Formula  Case  Method  Remark  Thermochemical threshold at 0 K [eV]
the gas-phase ion-pair formation e⁻ + EtCHO → CH3CHCHO⁺ + H⁻ + e⁻  parent molecule: propanal  CCSD(T)//ωB97X-D3(BJ)  not checked against measurements  11.81